r2SCAN predicts that Na11Ag3Mn2O9 (P3) has a magnetization M of 0.40 Bohr magnetons per atom.